{"formula": "CsAu (cesium auride)", "sg": "Fm-3m", "xc": "r2SCAN meta-GGA", "calculated Kane energy of the transition across the least direct gap [eV]": 2.78}